DFT results

HgTe (mercury(II) telluride), (110) surface slab, with a thickness of about 12 Å
functional: revTPSS
calculated lowest direct band-gap energy E_dir: 0.518 eV

GaMnGe (space group P4/nmm, tetragonal), (100) surface plane, 9.9 Å slab
functional: LDA
magnetic moment per atom: 0.76 μB per atom

scrutinyite-type tin(IV) oxide, (001) surface plane, 10.5 Å slab
functional: PBEsol
⟨d_NN⟩: 2.019 Å
vertical distance between the film's topmost and bottommost nuclei: 9.738 Å
minimum atomic pair distance r_min: 1.972 Å

zincblende aluminum monophosphide (space group F-43m, cubic), neutral vacant aluminum site, 54-atom supercell
functional: PBEsol
average outward relaxation of the first-neighbor shell around the defect: -0.060 Å
max. displacement of host atoms: 0.060 Å

WMo3N2 (space group Pmm2), neutral W vacancy (site 1 of 2), 24-atom cell
functional: r2SCAN
electronic density of states near the Fermi level (within about 0.4 eV): 0.503 states/eV per atom

GeSi2 (space group P3m1, trigonal), neutral vacant silicon site (site 4 of 8), 48-atom cell, Ge-rich growth conditions
functional: PBEsol
remark: doubtful
formation enthalpy: 2.38 eV

fcc chromium(II) hydride
functional: AM05
remark: not the ground state
electronic density of states near the Fermi level (within about 0.4 eV): 0.650 states/eV per atom
electron spin polarization in an energy window around E_F: 20.23 %
maximum local spin moment: 0.821 μB

Ga3TeSe2 (space group Cm), sheet, 1 layer
functional: PBE0@PBE
VBM depth below vacuum: 6.40 eV

Sn2Si3C2Ge3 (space group Cm), Ga substituting for Sn (4-fold site), 1 in 6
functional: PBEsol
electronic density of states near the Fermi level (within about 0.4 eV): 0.169 states/eV per atom

wurtzite indium mononitride, (11-20) surface plane, 7.2 Å slab
functional: PBEsol
VBM depth below vacuum: 5.42 eV

AlGa2As3 (space group Imm2, orthorhombic)
functional: PBE
a-axis length: 4.071 Å
b lattice parameter: 12.21 Å
length of lattice vector c: 5.755 Å

Cs4CdAsP (space group R3m), (11-20) surface, 12.4 Å film
functional: HSE06@PBE
EA: 1.64 eV

wurtzite mercury(II) sulfide, (11-20) surface plane, 8.3 Å slab
functional: HSE06
VBM depth below vacuum: 6.26 eV
measured: HgS (phase not stated): ionisation energy 5.9 eV (photoelectric threshold)

Hf5CN4 (space group I4/m, tetragonal), (110) surface plane, 15.3 Å slab
functional: vdW-DF-cx
WF: 2.31 eV

rocksalt cadmium monoxide, (001) surface plane, 14.1 Å slab
functional: WC
remark: doubtful: it includes the strain energy of another functional's geometry
surface energy per unit area: 0.69 J/m^2
measured: CdO (Fm-3m): mean surface energy 0.5 J/m² (rough surface enthalpy from heat of dissolution of powder, heat of solution calorimetry)

AgSnSe2 (space group R-3m), S substituting for Se, 1 in 14
functional: PET-OMat-S (machine-learned potential)
substitution energy: 0.08 eV